Simulation summary

rev-vdW-DF2 predicts that SiH₃ on Ni/Si-terminated NiSi(111) with 8.6 preadsorbed CO per nm² (surface cell area 1.16 nm²) (remark: the surface itself rearranges; the layer rearranges into a higher form than its reference, and a lower one may exist) has a shortest bond from adsorbate Si to surface Si of 2.38 Å and a Si-H bond length within the adsorbate of 1.49 Å.